Relaxed structures from a DFT study of an ordered monolayer of the phosphonic acid C6H7O3P (R-PO(OH)2 → RPO3H* + ½ H2, R = phenyl) on bare TiC(100)

They can include metastable forms, forms that only their symmetry keeps from distorting, and reference structures, such as a clean host or a free molecule. Many lattices were held, and may come from another functional. Learned potentials proposed many of the starting structures, and made any amorphous part.

A slab (32 C, 12 H, 6 O, 2 P and 20 Ti atoms), relaxed in rev-vdW-DF2 with the first 20 atoms held:
72
Lattice="0 11.0156 0 -4.2368 -0.8474 0 0 0 36" pbc="T T F"
Ti -2.118 -0.424 1
C 0 0 1
C -2.542 1.695 1
Ti -0.424 2.118 1
Ti -2.966 3.813 1
C -0.847 4.237 1
C -3.39 5.931 1
Ti -1.271 6.355 1
Ti -3.813 8.05 1
C -1.695 8.474 1
C -2.118 -0.424 3.16
Ti 0 0 3.16
Ti -2.542 1.695 3.16
C -0.424 2.118 3.16
C -2.966 3.813 3.16
Ti -0.847 4.237 3.16
Ti -3.39 5.931 3.16
C -1.271 6.355 3.16
C -3.813 8.05 3.16
Ti -1.695 8.474 3.16
C -2.542 1.697 5.296
Ti -0.424 2.122 5.298
Ti -2.972 3.834 5.322
C -0.841 4.25 5.297
C -3.39 5.929 5.319
Ti -1.265 6.353 5.35
Ti -3.817 8.05 5.344
C -1.694 8.476 5.315
Ti -2.112 10.57 5.318
C -0.005 11.004 5.296
C -2.159 -0.379 7.427
Ti -2.541 1.695 7.367
C -0.422 2.115 7.438
C -2.916 3.774 7.433
Ti -0.011 0.023 7.508
Ti -0.834 4.209 7.546
C -1.291 6.383 7.474
C -3.796 8.026 7.46
Ti -3.38 5.942 7.559
Ti -1.703 8.472 7.579
O -0.575 4.334 9.537
O -3.436 5.646 9.639
O -1.656 8.836 9.602
O -0.193 10.91 9.563
H -3.348 -0.287 10.236
P -0.103 5.494 10.416
P -1.26 10.107 10.355
H -2.172 6.099 10.465
O -2.459 0.063 10.64
H -2.222 2.709 10.578
O -1.334 6.247 11.031
H -3.23 7.702 11.165
C -2.421 3.068 11.59
C -3.428 4.015 11.82
C -0.599 9.732 11.978
C -3.708 8.06 12.075
H -0.85 1.88 12.463
C -1.656 2.593 12.653
H -2.096 -0.161 13.063
C -3.686 4.46 13.123
C -1.204 10.231 13.141
H -0.246 6.03 13.3
C -3.193 7.726 13.325
H -2.309 7.088 13.384
C -1.909 3.041 13.951
C -2.927 3.969 14.186
C -0.675 9.904 14.39
C -3.795 8.222 14.484
H -1.3 2.671 14.781
H -3.131 4.318 15.202
H -1.152 10.291 15.294
H -3.384 7.965 15.464

A slab (32 C, 12 H, 6 O, 2 P and 20 Ti atoms), relaxed in rev-vdW-DF2 with the first 20 atoms held:
72
Lattice="5.9315 3.3894 0 -3.3894 5.9315 0 0 0 36" pbc="T T F"
C 0 0 1
Ti -0.424 2.118 1
C 1.695 2.542 1
Ti 3.813 2.966 1
C -0.847 4.237 1
Ti 1.271 4.66 1
C 3.389 5.084 1
Ti -1.271 6.355 1
C 0.847 6.779 1
Ti 2.966 7.202 1
Ti 0 0 3.16
C -0.424 2.118 3.16
Ti 1.695 2.542 3.16
C 3.813 2.966 3.16
Ti -0.847 4.237 3.16
C 1.271 4.66 3.16
Ti 3.389 5.084 3.16
C -1.271 6.355 3.16
Ti 0.847 6.779 3.16
C 2.966 7.202 3.16
C 0.001 0.003 5.296
Ti -0.431 2.135 5.325
C 1.702 2.544 5.306
Ti 3.795 2.959 5.32
C -0.844 4.23 5.31
Ti 1.27 4.663 5.34
C 3.385 5.091 5.299
Ti -1.25 6.362 5.326
C 0.841 6.772 5.303
Ti 2.972 7.18 5.32
C 3.843 2.992 7.424
C 2.94 7.23 7.424
Ti 2.542 9.319 7.362
C -0.394 2.101 7.46
Ti 1.69 2.541 7.541
Ti -0.86 4.245 7.542
C 1.26 4.653 7.481
C -1.289 6.325 7.46
Ti 3.388 5.064 7.559
Ti 0.871 6.792 7.562
O 1.958 2.41 9.589
O -1.169 4.051 9.631
O 3.466 5.227 9.556
O 0.78 7.047 9.588
H 0.613 2.246 10.24
P -1.552 2.741 10.38
H -1.209 5.344 10.371
P -0.448 7.446 10.404
O -0.221 2.032 10.802
O -1.227 6.196 10.951
H 1.937 8.931 11.25
H 1.796 5.359 11.464
C 3.369 2.363 11.917
C 3.602 6.426 11.965
C 4.608 2.988 12.07
C 2.344 5.883 12.251
H -0.612 4.104 12.741
H 1.482 1.866 12.848
C 2.453 2.344 12.983
C -1.603 3.7 12.967
C 4.931 3.586 13.289
H -0.029 0.678 13.405
C 1.815 6.012 13.537
H 0.828 5.6 13.761
C 2.79 2.93 14.199
C -2.138 3.825 14.245
C 4.034 3.549 14.353
C 2.536 6.673 14.53
H 2.075 2.914 15.026
H -1.575 4.348 15.023
H 4.298 4.015 15.306
H 2.112 6.776 15.532

A slab (32 C, 12 H, 6 O, 2 P and 20 Ti atoms), relaxed in rev-vdW-DF2 with the first 20 atoms held:
72
Lattice="0 11.0156 0 -4.2368 -0.8474 0 0 0 36" pbc="T T F"
Ti -2.118 -0.424 1
C 0 0 1
C -2.542 1.695 1
Ti -0.424 2.118 1
Ti -2.966 3.813 1
C -0.847 4.237 1
C -3.39 5.931 1
Ti -1.271 6.355 1
Ti -3.813 8.05 1
C -1.695 8.474 1
C -2.118 -0.424 3.16
Ti 0 0 3.16
Ti -2.542 1.695 3.16
C -0.424 2.118 3.16
C -2.966 3.813 3.16
Ti -0.847 4.237 3.16
Ti -3.39 5.931 3.16
C -1.271 6.355 3.16
C -3.813 8.05 3.16
Ti -1.695 8.474 3.16
C -2.541 1.69 5.301
Ti -0.423 2.111 5.31
Ti -2.966 3.825 5.293
C -0.851 4.243 5.284
C -3.391 5.938 5.315
Ti -1.273 6.367 5.337
C -1.69 8.476 5.328
Ti -2.111 10.579 5.34
C -0.002 11.004 5.312
Ti -3.816 8.048 5.356
C -2.967 3.807 7.341
C -0.419 2.119 7.431
Ti -0.852 4.236 7.441
C -2.154 -0.38 7.462
Ti 0 0.025 7.534
Ti -2.553 1.717 7.452
C -1.274 6.356 7.471
C -3.774 8.014 7.483
Ti -3.381 5.896 7.572
Ti -1.687 8.455 7.597
O -0.998 4.066 9.55
O -1.503 8.737 9.631
O -0.147 10.911 9.59
O -2.881 2.504 9.703
O -3.267 5.218 9.66
H -3.895 2.47 9.781
P -2.422 4.031 10.105
H -3.199 -0.412 10.346
P -1.106 9.994 10.405
O -2.343 -0.171 10.86
H -3.172 7.31 11.039
H -0.818 2.446 11.932
C -2.44 3.894 11.893
C -3.434 7.857 11.949
C -0.253 9.627 11.938
H -4.102 5.242 12.14
C -1.552 3.004 12.521
C -3.4 4.576 12.647
H -1.421 0.015 13.09
H -1.887 6.938 13.135
C -2.716 7.649 13.127
C -0.584 10.331 13.105
C -1.612 2.829 13.901
C -3.452 4.399 14.031
C -3.048 8.345 14.291
C -4.101 9.262 14.279
H -0.906 2.153 14.39
H -4.199 4.939 14.618
C -2.558 3.53 14.657
H -2.473 8.18 15.206
H -0.131 10.652 15.191
H -2.6 3.391 15.74

A slab (18 C, 6 H, 3 O, 1 P and 12 Ti atoms), relaxed in rev-vdW-DF2 with the first 12 atoms held:
40
Lattice="-3.3894 5.9315 0 -4.2368 -0.8474 0 0 0 36" pbc="T T F"
Ti -2.118 -0.424 1
C 0 0 1
Ti -4.66 1.271 1
C -2.542 1.695 1
C -5.084 3.389 1
Ti -2.966 3.813 1
C -2.118 -0.424 3.16
Ti 0 0 3.16
C -4.66 1.271 3.16
Ti -2.542 1.695 3.16
Ti -5.084 3.389 3.16
C -2.966 3.813 3.16
C -4.237 -0.846 5.304
Ti -2.119 -0.423 5.303
Ti -4.667 1.288 5.328
C -2.54 1.704 5.303
C -5.086 3.38 5.308
Ti -2.959 3.794 5.329
Ti 0 0.001 7.373
C -2.118 -0.424 7.468
C -4.63 1.233 7.452
Ti -5.087 3.412 7.54
C -2.996 3.855 7.459
Ti -2.538 1.67 7.56
O -2.398 1.912 9.564
O -5.196 3.195 9.612
P -1.929 3.108 10.39
H -4.006 3.74 10.419
H -4.257 0.144 10.696
O -3.134 3.979 10.909
C -4.384 0.614 11.674
C -5.296 1.668 11.838
H -6.295 5.3 12.616
C -3.629 0.173 12.759
C -5.464 2.261 13.096
H -6.2 3.058 13.226
C -3.785 0.777 14.009
C -4.707 1.813 14.179
H -3.177 0.442 14.854
H -4.835 2.278 15.16

A slab (40 C, 12 H, 6 O, 2 P and 28 Ti atoms), relaxed in rev-vdW-DF2 with the first 28 atoms held:
88
Lattice="-5.9315 7.6262 0 -5.9315 -3.3894 0 0 0 36" pbc="T T F"
Ti -6.355 -1.271 1
C -4.237 -0.847 1
Ti -2.118 -0.424 1
C 0 0 1
C -6.779 0.847 1
Ti -4.66 1.271 1
C -2.542 1.695 1
C -9.321 2.542 1
Ti -7.202 2.966 1
C -5.084 3.389 1
Ti -2.966 3.813 1
Ti -9.745 4.66 1
C -7.626 5.084 1
Ti -5.508 5.508 1
C -6.355 -1.271 3.16
Ti -4.237 -0.847 3.16
C -2.118 -0.424 3.16
Ti 0 0 3.16
Ti -6.779 0.847 3.16
C -4.66 1.271 3.16
Ti -2.542 1.695 3.16
Ti -9.321 2.542 3.16
C -7.203 2.966 3.16
Ti -5.084 3.389 3.16
C -2.966 3.813 3.16
C -9.745 4.661 3.16
Ti -7.626 5.084 3.16
C -5.508 5.508 3.16
Ti -6.377 -1.257 5.315
C -4.231 -0.843 5.305
Ti -2.121 -0.427 5.312
C -0.005 -0.002 5.298
C -6.781 0.844 5.31
Ti -4.665 1.288 5.33
C -2.543 1.701 5.309
C -9.316 2.544 5.305
Ti -7.185 2.974 5.336
C -5.092 3.385 5.321
Ti -2.959 3.793 5.332
Ti -9.726 4.662 5.295
C -7.622 5.079 5.301
Ti -5.521 5.491 5.314
C -6.303 -1.293 7.438
Ti -4.246 -0.852 7.382
Ti -9.328 2.545 7.376
Ti -11.845 4.237 7.368
C -5.481 5.546 7.442
C -2.12 -0.43 7.46
Ti -6.784 0.854 7.538
C -4.654 1.257 7.494
C -7.226 2.944 7.475
C -3.006 3.827 7.459
C -9.758 4.663 7.477
Ti -2.542 1.657 7.561
Ti -5.071 3.406 7.566
Ti -7.635 5.1 7.572
O -7.045 0.653 9.575
O -2.218 1.726 9.574
O -7.414 5.051 9.573
O -5.249 3.648 9.691
H -5.315 -1.94 10.208
H -7.221 2.006 10.322
P -7.737 -0.459 10.413
P -6.549 4.106 10.412
H -3.888 3.575 10.613
O -7.365 2.847 10.88
C -5.359 -1.529 11.223
O -3.044 3.524 11.182
H -7.019 6.828 11.311
C -6.51 -0.849 11.655
H -9.309 5.422 11.727
C -6.178 4.941 11.953
C -4.266 -1.672 12.074
C -6.541 6.283 12.13
C -6.561 -0.313 12.949
H -5.31 3.179 12.872
C -5.58 4.23 13.005
H -7.449 0.233 13.274
C -4.314 -1.129 13.361
C -6.313 6.907 13.357
H -0.673 0.324 13.496
C -5.46 -0.459 13.798
H -3.45 -1.231 14.023
C -5.337 4.865 14.22
C -5.708 6.202 14.398
H -5.497 -0.037 14.805
H -4.864 4.313 15.036
H -5.522 6.697 15.354

A slab (40 C, 12 H, 6 O, 2 P and 28 Ti atoms), relaxed in rev-vdW-DF2 with the first 28 atoms held:
88
Lattice="-5.9315 7.6262 0 -5.9315 -3.3894 0 0 0 36" pbc="T T F"
Ti -6.355 -1.271 1
C -4.237 -0.847 1
Ti -2.118 -0.424 1
C 0 0 1
C -6.779 0.847 1
Ti -4.66 1.271 1
C -2.542 1.695 1
C -9.321 2.542 1
Ti -7.202 2.966 1
C -5.084 3.389 1
Ti -2.966 3.813 1
Ti -9.745 4.66 1
C -7.626 5.084 1
Ti -5.508 5.508 1
C -6.355 -1.271 3.16
Ti -4.237 -0.847 3.16
C -2.118 -0.424 3.16
Ti 0 0 3.16
Ti -6.779 0.847 3.16
C -4.66 1.271 3.16
Ti -2.542 1.695 3.16
Ti -9.321 2.542 3.16
C -7.203 2.966 3.16
Ti -5.084 3.389 3.16
C -2.966 3.813 3.16
C -9.745 4.661 3.16
Ti -7.626 5.084 3.16
C -5.508 5.508 3.16
Ti -6.35 -1.267 5.314
C -4.242 -0.851 5.309
Ti -2.094 -0.441 5.318
Ti -8.884 0.441 5.315
C -6.783 0.851 5.305
Ti -4.677 1.269 5.293
C -2.537 1.697 5.3
C -9.314 2.547 5.321
Ti -7.224 2.958 5.332
C -5.088 3.388 5.3
Ti -9.738 4.646 5.332
C -7.626 5.088 5.306
Ti -5.517 5.531 5.33
C -5.93 7.62 5.305
Ti -4.225 -0.839 7.389
C -2.169 -0.4 7.444
Ti -2.554 1.689 7.364
Ti -5.085 3.388 7.359
C -5.468 5.484 7.447
C -6.354 -1.262 7.47
C -4.648 1.273 7.486
C -7.178 2.985 7.459
C -2.991 3.77 7.465
C -9.75 4.675 7.492
Ti -5.929 -3.352 7.568
Ti -6.767 0.843 7.572
Ti -9.338 2.533 7.567
Ti -7.616 5.069 7.568
O -0.228 -0.086 9.551
O -6.98 0.987 9.599
O -7.382 5.261 9.563
O -9.194 2.315 9.678
H -3.504 2.923 9.867
H -3.643 -1.687 10.371
P -8.262 1.295 10.37
P -6.75 6.39 10.383
O -3.156 3.341 10.689
H -4.7 5.87 10.766
C -3.434 -0.961 11.163
H -6.554 3.415 11.2
O -5.558 5.85 11.29
C -2.102 -0.627 11.468
H -5.514 -0.626 11.618
C -4.481 -0.385 11.883
C -7.851 1.877 12.01
C -6.973 2.967 12.105
C -1.827 0.266 12.514
H -0.792 0.529 12.75
C -4.204 0.503 12.925
H -3.153 3.853 13.086
C -2.879 0.817 13.246
C -8.397 1.308 13.169
C -6.645 3.489 13.355
H -5.975 4.349 13.414
H -5.025 0.959 13.485
H -2.663 1.507 14.065
C -8.054 1.828 14.418
C -7.183 2.917 14.511
H -8.475 1.384 15.323
H -6.926 3.326 15.492

A slab (40 C, 12 H, 6 O, 2 P and 28 Ti atoms), relaxed in rev-vdW-DF2 with the first 28 atoms held:
88
Lattice="-5.9315 7.6262 0 -5.9315 -3.3894 0 0 0 36" pbc="T T F"
Ti -6.355 -1.271 1
C -4.237 -0.847 1
Ti -2.118 -0.424 1
C 0 0 1
C -6.779 0.847 1
Ti -4.66 1.271 1
C -2.542 1.695 1
C -9.321 2.542 1
Ti -7.202 2.966 1
C -5.084 3.389 1
Ti -2.966 3.813 1
Ti -9.745 4.66 1
C -7.626 5.084 1
Ti -5.508 5.508 1
C -6.355 -1.271 3.16
Ti -4.237 -0.847 3.16
C -2.118 -0.424 3.16
Ti 0 0 3.16
Ti -6.779 0.847 3.16
C -4.66 1.271 3.16
Ti -2.542 1.695 3.16
Ti -9.321 2.542 3.16
C -7.203 2.966 3.16
Ti -5.084 3.389 3.16
C -2.966 3.813 3.16
C -9.745 4.661 3.16
Ti -7.626 5.084 3.16
C -5.508 5.508 3.16
Ti -6.367 -1.26 5.298
C -4.229 -0.842 5.324
Ti -2.135 -0.429 5.331
Ti -8.89 0.424 5.32
C -6.781 0.848 5.296
Ti -4.64 1.262 5.313
C -2.545 1.692 5.306
C -9.316 2.548 5.311
Ti -7.221 2.978 5.321
C -5.076 3.394 5.309
Ti -9.723 4.653 5.332
C -7.635 5.08 5.311
Ti -5.509 5.509 5.312
C -5.936 7.616 5.308
C -6.347 -1.273 7.36
Ti -6.757 0.882 7.424
C -7.15 2.953 7.439
Ti -5.072 3.386 7.38
Ti -5.933 7.621 7.373
Ti -4.286 -0.86 7.498
C -2.121 -0.43 7.491
C -4.651 1.281 7.49
C -2.978 3.816 7.467
C -9.796 4.658 7.472
C -5.502 5.506 7.487
Ti -2.513 1.694 7.571
Ti -9.331 2.524 7.556
Ti -7.617 5.095 7.582
O -1.937 1.818 9.612
O -8.964 2.571 9.645
O -7.805 4.883 9.579
O -6.86 0.778 9.675
O -5.233 -1.104 9.807
H -7.728 1.262 9.856
P -6.686 -0.778 10.172
P -8.634 3.888 10.397
H -4.462 -2.321 10.467
O -9.954 4.527 10.962
H -5.86 4.329 11.071
H -2.963 1.944 11.928
C -7.681 3.464 11.856
C -6.32 3.798 11.909
C -6.825 -0.827 11.961
H -4.755 -0.285 12.28
C -2.1 2.171 12.56
C -5.698 -0.567 12.755
H -9.349 2.56 12.899
C -8.284 2.802 12.937
C -5.571 3.475 13.042
H -4.512 3.74 13.085
C -2.175 2.043 13.947
C -5.78 -0.705 14.139
C -7.53 2.481 14.064
C -6.175 2.819 14.117
H -3.113 1.729 14.411
C -6.981 -1.095 14.735
H -4.896 -0.52 14.755
H -7.999 1.963 14.903
H -5.587 2.569 15.004
H -7.038 -1.214 15.82

A slab (40 C, 12 H, 6 O, 2 P and 28 Ti atoms), relaxed in rev-vdW-DF2 with the first 28 atoms held:
88
Lattice="-5.9315 7.6262 0 -5.9315 -3.3894 0 0 0 36" pbc="T T F"
Ti -6.355 -1.271 1
C -4.237 -0.847 1
Ti -2.118 -0.424 1
C 0 0 1
C -6.779 0.847 1
Ti -4.66 1.271 1
C -2.542 1.695 1
C -9.321 2.542 1
Ti -7.202 2.966 1
C -5.084 3.389 1
Ti -2.966 3.813 1
Ti -9.745 4.66 1
C -7.626 5.084 1
Ti -5.508 5.508 1
C -6.355 -1.271 3.16
Ti -4.237 -0.847 3.16
C -2.118 -0.424 3.16
Ti 0 0 3.16
Ti -6.779 0.847 3.16
C -4.66 1.271 3.16
Ti -2.542 1.695 3.16
Ti -9.321 2.542 3.16
C -7.203 2.966 3.16
Ti -5.084 3.389 3.16
C -2.966 3.813 3.16
C -9.745 4.661 3.16
Ti -7.626 5.084 3.16
C -5.508 5.508 3.16
Ti -6.352 -1.268 5.313
C -4.242 -0.851 5.307
Ti -2.095 -0.439 5.318
Ti -8.884 0.44 5.313
C -6.782 0.851 5.306
Ti -4.678 1.271 5.295
C -2.537 1.696 5.3
C -9.314 2.548 5.319
Ti -7.22 2.96 5.333
C -5.089 3.387 5.304
Ti -9.737 4.645 5.33
C -7.625 5.087 5.309
Ti -5.517 5.527 5.331
C -5.931 7.619 5.305
Ti -4.227 -0.839 7.383
C -2.168 -0.398 7.447
Ti -2.558 1.694 7.372
Ti -5.08 3.385 7.377
C -2.983 3.779 7.437
C -5.473 5.481 7.448
C -6.355 -1.263 7.467
C -4.651 1.268 7.478
C -7.181 2.978 7.471
C -9.748 4.673 7.49
Ti -5.927 -3.354 7.555
Ti -6.771 0.839 7.561
Ti -9.336 2.526 7.552
Ti -7.62 5.069 7.567
O -0.196 -0.089 9.545
O -6.999 0.925 9.636
O -7.415 5.28 9.585
O -9.239 2.254 9.682
P -8.281 1.273 10.376
P -6.724 6.391 10.373
H -3.642 -1.626 10.539
O -3.258 3.358 10.653
H -4.686 5.82 10.726
H -2.806 2.61 11.102
H -6.34 3.251 11.182
C -3.375 -0.846 11.26
O -5.538 5.829 11.271
C -2.022 -0.535 11.474
H -5.42 -0.371 11.755
C -4.369 -0.158 11.96
C -7.878 1.952 11.991
C -6.896 2.951 12.074
C -1.67 0.454 12.406
H -0.617 0.698 12.568
C -4.017 0.822 12.892
C -2.668 1.121 13.121
C -8.598 1.584 13.138
H -3.45 4.215 13.066
C -6.644 3.577 13.295
H -5.903 4.377 13.34
H -4.798 1.365 13.429
H -2.392 1.882 13.856
C -8.328 2.2 14.36
C -7.354 3.198 14.438
H -8.891 1.911 15.251
H -7.154 3.693 15.392
